First-principles data

## CH2C(CH)N adsorbed on Ni/Si-terminated NiSi(010) (axes b < a < c)
rev-vdW-DF2 results
shortest bond from adsorbate C to surface Si: 1.86 Å
shortest bond from adsorbate C to surface Ni: 2.10 Å
shortest bond from adsorbate N to surface Si: 1.80 Å
longest C-H bond length within the adsorbate: 1.10 Å
longest C-C bond length within the adsorbate: 1.48 Å
C-N bond length within the adsorbate: 1.42 Å

## CH₃CH₂CH₂CH on Si-terminated hexagonal MoSi₂(101̄1)
rev-vdW-DF2 results
shortest bond from adsorbate C to surface Si: 1.90 Å
C-C bond length within the adsorbate: 1.53 Å

## CH₃CCHC on the mixed cobalt/silicon-terminated CoSi₂ (110) surface
rev-vdW-DF2 results
shortest bond from adsorbate C to surface Si: 1.86 Å
shortest bond from adsorbate C to surface Co: 1.90 Å
longest C-C bond length within the adsorbate: 1.52 Å
C-H bond length within the adsorbate: 1.10 Å

## cyclo[CH(SiCl3)CHCHCHCH] adsorbed on Si-terminated C49-TiSi2(021) (axes a < c < b)
rev-vdW-DF2 results
shortest bond from adsorbate C to surface Si: 2.00 Å
longest Cl-Si bond length within the adsorbate: 2.06 Å
Si-C bond length within the adsorbate: 1.88 Å
longest C-C bond length within the adsorbate: 1.55 Å